Formula; Symmetry; System; Method; Remark; Result
In2 Pt9 Zn1; P4/mmm, No. 123; -; r²SCAN; -; "⟨q_Bader⟩(Pt) -0.35 e; ⟨q_Bader⟩(Zn) 0.81 e; ⟨q_Bader⟩(In) 1.15 e"
Cu1 La2 Ni1 Zn4; Amm2, No. 38; -; r²SCAN; -; "mean Bader atomic volume of lanthanum 22.3 Å^3; mean Bader atomic volume of nickel 16.3 Å^3; mean Bader atomic volume of copper 16.5 Å^3; mean Bader atomic volume of zinc 18.0 Å^3"
Pd9Ga2Te; P4/mmm; -; r²SCAN; -; calculated E_gap with SO coupling 0.00 eV
Sc5 Sn1 Te5; C2/m, No. 12; -; r2SCAN+rVV10; -; "Te 5s orbital occupancy per atom 1.7; barycentre of the filled part of the Te 5s band referenced to the Fermi energy -12.02 eV; Te 5p orbital occupancy per atom 4.7; barycentre of the filled part of the Te 5p band referenced to the Fermi energy -3.64 eV"
Ce3NiGe2; Pnma; -; r²SCAN; -; "Ce 5d orbital occupancy per atom 2.2; barycentre of the filled part of the Ce 5d band referenced to the Fermi energy -1.98 eV; Ce 4f orbital occupancy per atom 1.1; barycentre of the filled part of the Ce 4f band referenced to the Fermi energy -0.44 eV; Ni 3d orbital occupancy per atom 8.8; barycentre of the filled part of the Ni 3d band referenced to the Fermi energy -2.07 eV"
B4 Ru1 Zr1; Cmmm, No. 65; 99Ru Mössbauer parameters; r²SCAN; -; "Ru isomer shift relative to Ru metal -0.26 mm/s; signed quadrupole coupling constant (QCC) of Ru 0.05 mm/s; ruthenium electric field gradient (Vzz) 0.70 ×10²¹ V/m²; (Vxx − Vyy)/Vzz at the Ru site 0.12"
Cl4 Na2 Pd1; P4/ncc, No. 130; -; r²SCAN; -; mh* (∥ c) 0.82 mₑ
Mg2Ag2Ga3; C2/m; -; r²SCAN; -; "mean Bader atomic volume of magnesium 7.3 Å^3; mean Bader atomic volume of silver 25.6 Å^3; mean Bader atomic volume of gallium 21.0 Å^3"
Eu1 K1 O3 Pd1; C2/m, No. 12; -; r²SCAN; -; "Pd 4d orbital occupancy per atom 8.5; VBM-referenced center of mass of the occupied Pd 4d partial DOS -2.62 eV; O 2p orbital occupancy per atom 4.9; VBM-referenced center of mass of the occupied O 2p partial DOS -2.94 eV"
Ba2CoNi4Ge4; C2/m; -; r²SCAN; -; "Ba-5d N(EF) per eV per Ba atom 0.45; Co-3d N(EF) per eV per Co atom 0.73; Ni-3d N(EF) per eV per Ni atom 0.64; Ge-4s N(EF) per eV per Ge atom 0.037; Ge-4p N(EF) per eV per Ge atom 0.43"
Co1 Ru2 Zr3; P4/mmm, No. 123; -; r²SCAN; -; bulk modulus B0 170 GPa
In1 Ni2 Sc2; P4/mbm, No. 127; -; r²SCAN; -; "mean Bader atomic volume of scandium 11.0 Å^3; mean Bader atomic volume of nickel 18.9 Å^3; mean Bader atomic volume of indium 24.5 Å^3"
TaNb14V; P4/mmm; -; r²SCAN; -; "NN Nb–Nb separation 2.84 angstrom; NN Nb–V separation 2.84 angstrom; NN Ta–Nb separation 2.86 angstrom"
F5 Rb1 Te1; Pnma, No. 62; -; r2SCAN with spin–orbit coupling; -; "valence-band spin splitting 0.00 meV; VB spin-splitting coefficient α 0.00 eV Å; conduction band spin-splitting energy 0.00 meV; spin-splitting parameter α of the conduction band 0.00 eV Å"
Ca5 Mg3; Cmmm, No. 65; -; r²SCAN; -; product of resistivity and electron mean free path along the least favourable axis 21.4 ×10⁻¹⁶ Ω m²
Al5 Co2 Pd1 Ti2; P4/mbm, No. 127; -; r²SCAN; metallic, and in good metals electrons carry most of the heat; "Pugh's ratio B/G 2.53; longitudinal sound velocity 6.55 km/s; shear-wave speed cs 3.33 km/s; average elastic wave velocity vm 3.73 km/s; characteristic Debye temperature Θ 459 K; minimum lattice thermal conductivity 1.3 W/m·K"
Al1 Fe4 Nb1; F-43m, No. 216; -; r²SCAN; -; "400–700 nm absorption cross section per volume of a sphere in water in the small-particle limit 12 μm²/μm³; 700–1350 nm absorption cross section per volume of a sphere in water in the small-particle limit 3.8 μm²/μm³"
Fr3 H6 Rh1; Fm-3m, No. 225; -; r2SCAN shifted to the HSE06 gap; -; "static index of refraction (electronic only) 1.93; ion-clamped dielectric constant 3.73; n at 589 nm 1.99; Abbe coefficient 23; threshold energy for direct absorption of 1 per micrometer 4.72 eV; calculated absorption onset relative to the band gap 0.49 eV"
C8H8N4O2S; Cc; -; r2SCAN with spin–orbit coupling; -; "valence-band spin splitting 0.00 meV; conduction band spin-splitting energy 0.00 meV"
Cr1 Ga1 Se8 V3; R3m, No. 160; -; r²SCAN; -; net magnetization 0.34 T
C2 Nb3 P1; P63/mmc, No. 194; -; r²SCAN; metallic, and in good metals electrons carry most of the heat; "κe at room temperature (Wiedemann–Franz, PBEsol) 12 W/m·K; Pugh's ratio B/G 1.67; longitudinal sound velocity 8.00 km/s; shear-wave speed cs 4.61 km/s; average elastic wave velocity vm 5.12 km/s; characteristic Debye temperature Θ 653 K; minimum lattice thermal conductivity 1.8 W/m·K"
Al1 C2 Hf1 Nb2; P63/mmc, No. 194; -; r²SCAN; -; Fermi-level density of states 0.25 per eV per atom
Ti4CN; P21/c; -; r²SCAN; -; "CIE 1976 lightness 73; a* 0.00; b* 0.00; CIELAB chroma 1"
Fe1 Ir1 O4; P2/c, No. 13; -; r2SCAN+U; -; "net magnetization 0.58 T; spin polarisation at the Fermi level 74 %"